When the Lu$_2$ZrO$_5$ (0 0 1) surface [Cmcm] (film 10.7 angstroms in thickness) is calculated with PET-OMat-S (machine-learned potential), the surface energy is 1.34 J m-2.